Computed values

Compound	Space group	System	Theory	Result
Al1 N4 Sc2 Y1	R-3m	at p = 3 GPa	PET-OMat-S (machine-learned potential)	lowest zone-center optical phonon frequency (negative if imaginary) 135.8 cm⁻¹
CdHgZn6S8	P3m1	-	r2SCAN meta-GGA	lowest zone-center optical phonon frequency (negative if imaginary) 18.95 cm⁻¹; phonon thermal conductivity perpendicular to the c-axis at room temperature 4.586 W/m·K
Ca1 Cs2 Mg1 P2	P-4m2	-	HSE06 hybrid DFT	calculated bandgap energy 2.1 eV
Ag1 Li1 Se6 Sr2 Y2	Amm2	-	r2SCAN meta-GGA	ΔHf -1.9 eV/atom
Mg1 O6 V2	C2/m	-2.4% (010) biaxial strain, out-of-plane dimension fixed	DFT (PBEsol)	calculated minimum direct band gap 2.751 eV
Al1 Cu2	I4/mmm	-	r²SCAN+rVV10	electronic DOS in a window of about ±0.2 eV centered on the Fermi energy 0.224 states/eV per atom; mean Fermi speed 10.74 10⁵ m/s
Cu7 Ir1	P4/mmm	-	DFT (PBEsol)	electronic DOS in a window of about ±0.2 eV centered on the Fermi energy 0.489 states/eV per atom; modulus of rigidity (Hill average) 59.94 GPa; modulus of elasticity (Hill average) 162.7 GPa; elastic tensor component C11 227.8 GPa; elastic tensor component C12 173.7 GPa; elastic tensor component C13 170.3 GPa
Cd2 Hg1 La1 Si1	I4mm	-	r2SCAN meta-GGA	lowest zone-center optical phonon frequency (negative if imaginary) 52.02 cm⁻¹